[RPBE at r2SCAN's lattice] silicon-I, N_{Si}–N_{Si}, charge 0, D3d symmetry, local vibrational mode: the highest of 2, shared by the defect's N and N, 2-fold degenerate: harmonic mode frequency ω (64-site supercell, Brillouin zone sampled at one point) = 654 cm-1
[DFT-PBEsol] amorphous SiO2 with 4.1 OH per nm², band of the Si-O stretch of OH bonded to Si (mixed with the bend of OH bonded to Si; motion of the slab's own bonds; the higher in wavenumber of 2 such; one mode per cell) at the reacting site after the step O-H* + SiH3(NiPr2) → O-SiH3* + HNiPr2, 1.5 nm² cell (remark: such values missed their lab check in r2SCAN+rVV10; one small patch, and a learned potential made the glass; the product may have lower forms): ν̃_harm = 1058 cm-1
[PBEsol at r2SCAN's lattice] monoclinic hafnium oxide in P2₁/c, C_{O}–Sr_{Hf}, charge +4, at a 3-fold site of O, C1 symmetry, local vibrational mode: the highest of 4, mainly a stretch of O-C (remark: its lab check passed, but had no case like this): ν_harm = 1471 cm-1
[rev-vdW-DF2] β-Si3N4(0001) with 6.0 NH2 and 6.0 NH per nm², band of the rock of NH2 bonded to Si (2 modes per cell) at the reacting site before the step N-H* + SiMe2(NMe2)2 → N-SiMe(NMe2)2* + CH4, 1.5 nm² cell (remark: such values missed their lab check in r2SCAN+rVV10; less sure, as it couples to atoms that were held): intensity-weighted ⟨ν̃_harm⟩ = 871 cm-1